DFT results

tetragonal ThMn2Si2(105) [I4/mmm] by r²SCAN => E_surf 1.7 J m⁻²
tetragonal Li2InAlTe4 [I-4] by r2SCAN+rVV10 => net spin moment 0.0 μ_B/atom
zircon-type scandium vanadate(100) by r²SCAN => E_surf 0.6 J m⁻²
trigonal La2Ga6Al [P-3m1], Cl in an interstitial position (Cl_{i}) by r²SCAN => ΔV_rel(Cl_i) 38.7 Å³, change in total magnetization of the cell upon insertion of one Cl atom 0.00 μB
monoclinic HfNi3Si2(100) [C2/m] by r²SCAN (remark: on the second side of (100), with the saddle 0.90 eV below the gas) => Ea(H2O(g) dissociative adsorption, r2SCAN) 0.00 eV
Mg3AuAl4(HPO4)4(PO4)4·8H2O [P1] by r²SCAN => ρ_calc 2.75 g/cm^3, formation energy with respect to competing phases 31 meV/atom, cohesive energy 4.78 eV atom⁻¹
alpha-hexacelsian (barium aluminosilicate) by r2SCAN+rVV10 => ρ_calc 3.31 g/cm^3, formation energy with respect to competing phases 7 meV/atom, cohesive energy 6.54 eV atom⁻¹ [experimental value: BaAl2Si2O8 (celsian, C2/c): density 3.42 g/cm³ (calculated from lattice constants, X-ray)]
trigonal BaAg2MnV2O8 [P-3] by HSE06+D3 => calculated band gap Eg 3.5 eV
triclinic TlSbSeS [P-1] by r2SCAN+rVV10 => incompressibility 23 GPa
rhombohedral RbIn [R-3m] by r2SCAN+rVV10 => sliding energy barrier 0.15 meV/Å^2, interlayer sliding barrier (at the harder gap if there are two) 0.15 meV/Å^2
monoclinic scandia, Cu atom occupying a Sc lattice site (Cu_{Sc}) by the study of a defect (r2SCAN, against HSE06's band edges) => defect formation energy at mid-gap under the most favorable growth conditions 0.34 eV
monoclinic Ti15TcS32 [Cm] by r²SCAN => maximum on-site magnetic moment 1.82 μB, magnetisation μ0M 0.00 T, ferromagnetic stabilization energy relative to the lowest competing magnetic order -6 meV per magnetic atom